Calculated properties

r2SCAN+rVV10 predicts that Ce-alloyed polar Pca2₁ ZrO2 with Ce on 12.5% of cation sites (polar-phase (001) in-plane lattice, ε∥ = +2%, this phase in its lowest-energy epitaxial orientation, single quasirandom Zr28Ce4O64 supercell) has an effective coordination number of Ce of 6.7, a mean bond length of Ce of 2.285 Å, an effective coordination number of Zr of 6.5, a mean bond length of Zr of 2.155 Å, an effective coordination number of O of 3.3 and a mean bond length of O of 2.167 Å.